Simulation summary

According to r2SCAN with HSE06 band edges, the Al_{Sn} defect in stannite Ag₂ZnSnS₄ (growth conditions most conducive to defect formation) has a formation energy with Fermi level at valence band top (charge 0) of 1.05 eV and a formation energy with Fermi level at valence band top (charge -1) of 1.15 eV.
According to r2SCAN+rVV10 with HSE06 band edges, the V_{S} defect in Ag₂SnSeS₂ [Cmc2₁, No. 36] (growth conditions most conducive to defect formation) (remark: further charges may be stable) has a formation energy with Fermi level in mid gap of 0.84 eV.
According to DFT (r2SCAN), the (010) surface of TiGe2 [Cmcm] (ending in Ge over Ti) has an outer atoms move out from slab middle (Ge) of -0.06 Å.
At the DFT (r2SCAN) level, Cu₂HfTe₂Se [C2/m, No. 12] shows an energy above hull of 14 meV/atom, a cohesive energy of 4.21 eV/atom, a density of 7.42 g/cm³ and a formation energy with spin-orbit coupling of -0.665 eV/atom.
At the DFT (r2SCAN) level, the (112̄3) surface plane of huntite-type YGa₃(BO₃)₄ [R32, No. 155] (terminated by a half-occupied layer of O, with a half-occupied layer of Ga, B, 2 O, a half-occupied layer of O, O, a half-occupied layer of B, Ga, 2 O, 2 O, B (out of BO) and 2 Ga beneath, from the bulk band edges) shows an electron affinity of 2.20 eV.
According to r2SCAN+U, the (110) surface of Na2VO(P2O7) [P21/c] (ending in O over O and O) has a moment within spheres of topmost atoms (V) of 0.71 μB.
At the r2SCAN+rVV10 level, the (011) surface plane of CuHgSCl [Pmma, No. 51] (Cl-terminated, with HgS₂ beneath) shows a surface energy of 0.37 J/m2.
At the hybrid DFT (HSE06) level, the (0001) surface plane of lanthanum iridium silicide LaIr₃Si₇ [R3̄c, No. 167] (terminated by 3 Si, with Ir₃Si beneath, from the bulk band edges) shows an electron affinity of 4.61 eV.
According to DFT (r2SCAN), a random alloy of In₀.₈₇₅V₀.₁₂₅N [P6₃mc, No. 186] has a mean sizes of spin moments in atomic spheres (V) of 1.31 μB.
According to hybrid DFT (HSE06), the (10-11) surface of Sr2Ca(PO4)2 [R-3m] (ending in half a plane of Ca over Sr, from the bulk band edges) has an electron affinity of -1.38 eV.
At the r2SCAN+rVV10 level, the (111) surface plane of praseodymium arsenide PrAs [Fm3̄m, No. 225] (terminated by a half-occupied layer of Pr, with As beneath) shows an outer atoms move out from slab middle (Pr) of -0.36 Å.
According to r2SCAN+rVV10, the (001) surface plane of KSb₂Se₄ [P1̄, No. 2] (Sb-terminated, with Se beneath) has a tensile surface stress averaged over directions of 0.4 N/m.